| formula | system | functional | remark | result |
|---|---|---|---|---|
| Si vacancy near the interface of SiO2 on 4H-SiC(11-20) | at a depth of 5.3 Å in the 4H-SiC from interface 2, site bound to 4 C | HSE06 | one site in one model; the defect moves or rebonds away from this site; this method missed its lab check | isotropic C-13 hyperfine coupling of the atom with the most spin (charge state +1) 125.6 MHz |
| the gas-phase ion-pair formation e⁻ + InH3(PMe3) → InH2(PMe3)⁺ + H⁻ + e⁻ | - | B2GP-PLYP-D3(BJ)//ωB97X-D3(BJ) | not checked against measurements | thermochemical threshold energy at 0 K 7.72 eV |
| low-density amorphous InGaZnO$_4$ (5.24 g/cm³) | O atom (bonded to 1 In, 1 Ga and 1 Zn; 3.79 Å from the defect) at interstitial H (charge -1; as H on metal; nearest metals In at 1.8 Å, In at 2.9 Å, Zn at 3.3 Å, In at 3.4 Å and Zn at 3.5 Å) | r2SCAN | such values missed their lab check; a learned potential made the glass; usually not the lowest form at this charge | quadrupole coupling C_Q of ¹⁷O 5.91 MHz; field-gradient asymmetry η 0.07 |
| gaseous CH3C(O)NCH2 | 10 Pa in 100 Pa N$_2$ | unimolecular rate theory on CCSD(T)//PBE0-D3(BJ) | the same calculation in ωB97M-V missed its lab check on main-group rates; faster routes may be missing | log10 of an upper bound on the total one-step unimolecular decomposition rate in s⁻¹ (100 °C) -23.0; log10 of an upper bound on the total one-step unimolecular decomposition rate in s⁻¹ (200 °C) -14.1; log10 of an upper bound on the total one-step unimolecular decomposition rate in s⁻¹ (300 °C) -8.4; log10 of an upper bound on the total one-step unimolecular decomposition rate in s⁻¹ (400 °C) -4.6; temperature at which an upper bound on the total one-step unimolecular decomposition rate reaches 0.01 s⁻¹ 495 °C |